First-principles data

With r²SCAN+rVV10, we obtain for amorphous S<sub>50</sub>As<sub>36</sub>Se<sub>14</sub> (remark: a learned potential made the glass) a mass density of 3.324 g/cm^3, a Young's modulus (Y) of 14.4 GPa, a mean coordination number of 2.36, an average bond distance of 2.300 angstrom and an energy of formation from the elements of -0.0476 eV atom⁻¹.